crystal & space group & case & experimental value & method & result \\
\hline
tetragonal Pd$_{7}$Ni$_{2}$Cu$_{19}$ & P4/mmm, #123 & - & - & PBE & lattice constant a 3.711 Å; lattice constant c 26.05 Å \\
trigonal Ga$_{5}$AlN$_{6}$ & P3m1, #156 & ε$_{biax}$ = +1.6% in the (0001) plane & - & PBEsol & lattice constant a 3.220 Å; lattice constant c 15.34 Å; density 5.538 g/cm³; mean distance to the nearest neighbour 1.947 Å; shortest distance from N to its first shell of neighbours 1.899 Å; longest distance from N to its first shell of neighbours 1.962 Å \\
trigonal CdZnTe$_{2}$ & P3m1, #156 & - & - & PBEsol & lattice constant a 4.424 Å; lattice constant c 7.326 Å; density 5.790 g/cm³; mean distance to the nearest neighbour 2.681 Å \\
hexagonal CdS (cadmium sulfide) & P6$_{3}$mc, #186 & - & CdS (greenockite, P63mc): density = 4.9 g/cm³ (298 K, specific gravity) & PBEsol & lattice constant a 4.114 Å; lattice constant c 26.85 Å; density 4.875 g/cm³; mean distance to the nearest neighbour 2.519 Å; shortest distance from S to its first shell of neighbours 2.518 Å; longest distance from S to its first shell of neighbours 2.520 Å \\